First-principles data

crystal, system, theory, remark, result
bare α-Al2O3(0001), "reaction AlMe2(OiPr) → AlMe(OiPr)* + Me* (dissociative adsorption), simulation box cross-sectional area: 1.37 nm2", rev-vdW-DF2//r²SCAN+rVV10, not checked against measurements, E(pre-reaction complex) − E(surface) − E(gas-phase reactant) -4.72 eV; product energy relative to the isolated reactants -4.74 eV; ΔE from the isolated reactants to the product at the lowest-energy site found -4.78 eV
body-centered cubic Nb, "Sn-vacancy pair (Sn_Nb–V_Nb), lowest-energy state along the hop path", DFT-PBEsol, a rival form or path lies close; this method missed its lab check, "P_min, lowest principal value of the elastic dipole tensor Pij (P > 0 for expansion) -8.0 eV; intermediate eigenvalue of the elastic dipole tensor (positive for lattice expansion) -4.7 eV; maximum eigenvalue of the elastic dipole tensor Pij (positive = expansive) -4.7 eV"
SiO2 on 4H-SiC(1-100), O atom (bonded to 1 C at 1.56 Å and 2 Si at 1.71 to 1.76 Å; 1.8 Å from the defect's centre; 0.8 Å into the amorphous SiO2 from the interface) at a Si dangling bond (backed by three C) (charge +1; 0.6 Å into the 4H-SiC from the interface) in a stack, r²SCAN ΔSCF on HSE06 geometries, atoms' shifts narrowly missed their lab check; one small model of the interface, ΔEB(O 1s) relative to the same atom in the defect-free system 2.43 eV
reaction HCOOH* + I* → HCOO* + HI* on Mo(321) precovered with 5.4 I per nm², slab area 1.11 × 10⁻¹⁴ cm² per cell, RPBE//rev-vdW-DF2, "the layer rearranges into a higher form than its reference, and a lower one may exist; the path's real top is probably higher; only an estimate, as no saddle converged; it binds differently on the clean surface", "coverage-induced shift of the transition-state energy from its clean-surface value, both relative to the gas phase 2.76 eV"
Mg at the coincidence interface of Cu(111) with W(110), "one solute atom per 1.11 nm², matched at 10:8 surface cells, rotated by 5.3°, W strained by -0.3% and -2.3%", DFT-r2SCAN, "this method missed its lab check; an idealized interface, with no sites tried inside the W; the conductor would break within itself first", "Δ(2γ_int) per solute atom in the Rice-Wang model, solute on the Cu fracture surface (negative = embrittling) -0.51 eV; solute-induced change in work of separation, with the solute on the Cu side after fracture -0.07 J/m2"
"indium zinc oxide (amorphous, 5 In per 1 Zn)", "O atom (bonded to 3 In and 1 Zn; 2.79 Å from the defect) at interstitial H (charge -1; as H on metal; nearest metals In at 1.8 Å, Zn at 1.9 Å, In at 2.8 Å, Zn at 2.9 Å and In at 2.9 Å)", DFT-r2SCAN, "such values missed their lab check; a learned potential made the glass; usually not the lowest form at this charge; the sign means little, as η is near 1", ¹⁷O quadrupolar coupling constant C_Q 2.09 MHz; EFG asymmetry parameter η 0.94
an O vacancy with added H near the interface of monoclinic HfO2(001) on amorphous SiO2, 2.0 Å into the amorphous SiO2 from interface 1, DFT-HSE06, one site in one model; includes a wider rearrangement of the stack; not checked against measurements, "binding energy Eb referenced to an isolated H atom, positive for a bound state, with the defect charge unchanged at +1 4.17 eV; binding energy (positive if bound) relative to a free H atom (Fermi level at mid-gap of monoclinic HfO2) 2.75 eV"
heavily doped InGaZnO4 (R3m) in which 1.4×10²¹ lead atoms per cm³ replace 11.1% of the zinc atoms, "Ga and Zn ordered into separate layers, periodic impurities in the neutral charge state, lattice vectors from r2SCAN before doping, SOC off", HSE06 on r²SCAN geometries, not checked against measurements, computed first moment of the Pb s gap-state energy referenced to the VBM 1.77 eV; computed Pb s in-gap band minimum above the valence-band edge 1.72 eV; computed top of the in-gap Pb s band above the valence band maximum 1.83 eV; filling of the Pb s level in the gap 100 %; Pb-projected weight of the Pb s-derived gap state 32 %
"NH2/NH-terminated β-Si3N4(0001) (6.0 and 6.0 nm⁻², respectively)", "reaction N-SiI3* + NH3 → N-SiI2(NH2)* + HI (co-reactant's ligand exchange; following N-H* + SiI4 → N-SiI3* + HI; the grafted Si is bonded to one NH of the surface), simulation box cross-sectional area: 1.50 nm2", HSE06-D3(BJ)//r²SCAN+rVV10 with a CCSD(T) cluster correction, not checked against measurements, E(pre-reaction complex) − E(surface) − E(gas-phase reactant) -0.37 eV; net energy change from isolated reactants to isolated products 0.17 eV; relative energy of the adsorbed product state before desorption (separated reactants = 0) -0.17 eV; ΔE for desorption of the volatile product 0.34 eV
surface reaction CH2CCH* → CH2CC* + H* over θ-CuAl2(101) (Al/Cu termination), -, harmonic transition-state theory on RPBE//rev-vdW-DF2, -, decadic logarithm of the forward rate coefficient in s⁻¹ at 200 °C -2.7; decadic logarithm of the forward rate coefficient in s⁻¹ at 300 °C 0.1; decadic logarithm of the forward rate coefficient in s⁻¹ at 400 °C 2.2; log10 of the reverse reaction rate per site in s⁻¹ at unit coverages and 300 °C 4.2
amorphous In-Ga-Zn oxide (In:Ga:Zn = 2:1:2), "O atom (neighbours Zn at 1.92 Å (which has 4 O), Zn at 2.00 Å (4 O), In at 2.05 Å (6 O)), defect-free, quenched sample 7, 1 eV broadening, energy scale calibrated to ZnO's measured peak", r²SCAN with a full core hole, not checked against measurements; a learned potential made the glass, maximum cross-section σ_max of the 1st of 4 O K-edge absorption peaks 0.70 Mb; O K-edge absorption cross section at the 2nd of 4 peaks 0.69 Mb; O K-edge absorption cross section at the 3rd of 4 peaks 0.70 Mb; maximum cross-section of the 4th of 4 peaks in the O K-edge absorption spectrum 0.55 Mb
the transition state of the gas-phase abstraction Sc(Me-amd)3 + H → Sc(CH3NC(CH3)NCH2)(Me-amd)2 + H2, "doublet path; Me-amd: N,N'-dimethylacetamidinate", ωB97X-D3(BJ), -, C-H distance (breaking bond) 1.22 Å; Mayer bond order of the breaking C–H bond 0.68; H–H distance of the bond being formed 1.14 Å; Mayer bond order of the forming H-H bond 0.26